Ir(111) with no preadsorbed species, band of the symmetric C-H stretch of CH3 bonded to Ir (one mode per cell) at the reacting site before the step Me* → CH2* + H* (earlier: Me is adsorbed alone), in-plane cell area of 1.0 nm² / PBEsol (remark: not checked against measurements) / absolute IR intensity A per cell (E-field perpendicular to the surface) 1.9 km/mol
beta-Ga2O3 [C2/m], Ir on Ga's site, in its lowest form at each charge / HSE06 (remark: the supercell may bias an open shell's anisotropy; not checked against measurements) / lowest principal elastic dipole moment at charge +1 and E_F = E_v (positive sign: defect expands the lattice) 1.3 eV / median eigenvalue of P_ij for q = +1 and E_F = E_v (positive = lattice expansion) 3.2 eV / largest eigenvalue of the defect force-dipole tensor at charge +1, with the Fermi level at the valence band edge (positive when the defect expands the lattice) 4.8 eV